Simulation summary

## BaMnSb (space group P4/nmm)
SevenNet-0 (machine-learned potential) results
remark: not the ground state
bulk modulus B_0: 33 GPa